DD-PBE0 on HSE06 geometries predicts that scandium on the aluminum site next to a nitrogen monovacancy (ScAl–VN) in wurtzite AlN in #186 (charge -2, spin 1/2, about C1 symmetry, nucleus: N with 4 Al at 1.86 to 1.97 Å, 3.53 Å from the atom with the most spin) (remark: the sign means little, as η is near 1) has a quadrupole coupling eQVzz/h of ¹⁴N of -0.23 MHz.